First-principles data

Formula; System; Functional; net Bader charge of the adsorbate [e]; E_vac(after adsorption) − E_vac(before adsorption) [eV]
SiH₄ adsorbed on germanium (100)-(2×1) with one OH and one H on every dimer, the OH groups lined up on the same side of the row; coverage 0.78 per nm², intact; r2SCAN+rVV10; 0.00; 0.03